DFT results

At the PET-MAD level, Ca<sub>3</sub>Ga<sub>2</sub>P<sub>4</sub> [C2/c] (temperature: 1200) shows a difference between the largest and the smallest expansion along the cell's axes, from 300 K to 1200 K, in dynamics under a universal potential of 9.2 10⁻⁶/K.

At the PET-OMat level, ZnRuO<sub>4</sub> [P2/c] (temperature: 1200) shows a difference between the largest and the smallest expansion along the cell's axes, from 300 K to 1200 K, in dynamics under a universal potential of 21.0 10⁻⁶/K.

According to PET-MAD, Hf<sub>3</sub>Ge [P4<sub>2</sub>/n] (temperature: 1200) has a difference between the largest and the smallest expansion along the cell's axes, from 300 K to 1200 K, in dynamics under a universal potential of 2.6 10⁻⁶/K.

At the PET-MAD level, Hf<sub>2</sub>Zr<sub>2</sub>O [P4/mmm] (temperature: 1200) shows a difference between the largest and the smallest expansion along the cell's axes, from 300 K to 1200 K, in dynamics under a universal potential of 7.6 10⁻⁶/K.

According to PET-MAD, rock-salt ScBi (temperature: 1200) has a difference between the largest and the smallest expansion along the cell's axes, from 300 K to 1200 K, in dynamics under a universal potential of 0.0 10⁻⁶/K.